HSE06 predicts that a technetium substitutional on silicon in quartz (silicon(IV) oxide) in No. 154 (lowest-energy configuration for each charge state) (remark: the supercell may bias an open shell's anisotropy; not checked against measurements) has a lowest diagonal component of the elastic dipole tensor in its principal axes, for charge state +1 and a Fermi level at the valence band edge (positive if it swells the crystal) of -1.1 eV, a median eigenvalue of P_ij for q = +1 and E_F = E_v (positive = lattice expansion) of 1.2 eV and a maximum eigenvalue of the elastic dipole tensor P_ij for q = +1 and E_F = E_VBM (positive = expansive) of 2.5 eV.
r²SCAN gives a nitrogen interstitial defect in monoclinic gallium sesquioxide (lowest-energy configuration for each charge state) (remark: the supercell may bias an open shell's anisotropy; not checked against measurements) a lowest diagonal component of the elastic dipole tensor in its principal axes, for charge state +1 and a Fermi level at the valence band edge (positive if it swells the crystal) of 8.6 eV, a median eigenvalue of P_ij for q = +1 and E_F = E_v (positive = lattice expansion) of 10.2 eV and a maximum eigenvalue of the elastic dipole tensor P_ij for q = +1 and E_F = E_VBM (positive = expansive) of 20.7 eV.
r²SCAN gives an indium substitutional on silicon in 4H-carborundum in No. 186 (lowest-energy configuration for each charge state) (remark: not checked against measurements) a lowest eigenvalue of the elastic dipole tensor in charge state 0 (positive for lattice expansion) of 9.5 eV, a median of the three elastic dipole tensor eigenvalues for the defect with charge 0 (positive when the crystal tends to expand) of 17.2 eV and a highest principal component of the elastic dipole tensor, P_max (charge state 0, positive for expansion of the host) of 17.4 eV.
DD-r2SCAN predicts that a hydrogen interstitial defect complexed with a chlorine substitutional on oxygen in monoclinic zirconium(IV) oxide in No. 14 (lowest-energy configuration for each charge state) (remark: the supercell may bias an open shell's anisotropy; not checked against measurements) has a lowest diagonal component of the elastic dipole tensor in its principal axes, for charge state -1 and a Fermi level at the valence band edge (positive if it swells the crystal) of 5.4 eV, a median eigenvalue of P_ij for q = -1 and E_F = E_v (positive = lattice expansion) of 12.2 eV and a maximum eigenvalue of the elastic dipole tensor P_ij for q = -1 and E_F = E_VBM (positive = expansive) of 17.6 eV.